Simulation summary

zinc-doped GaP with a dopant concentration of 10^18.5 cm⁻³, grown at 480 °C and anion share 0.8 | VASP (PBEsol) | log10 of the hole concentration in cm⁻³ 18.40 | common logarithm of the compensating charge per cubic centimetre 12.64 | base-10 logarithm of the equilibrium solubility in cm⁻³ 18.94 | solute supersaturation Δμ -0.138 eV
WS2, doped with 10^20.5 cm⁻³ Nb, grown at 1100 °C with anion share 1 | VASP (PBEsol) | log10 of the hole concentration in cm⁻³ 20.50 | base-10 logarithm of the equilibrium solubility in cm⁻³ 20.86 | solute supersaturation Δμ -0.270 eV